[LDA] MgPt2Ni in P4/mmm, spins alternating (001) planes: magnetization M = 0.00 Bohr magnetons per atom
[PBEsol] Co2PtFe8 in C2/m: cell volume per atom = 11.6 Å³ per atom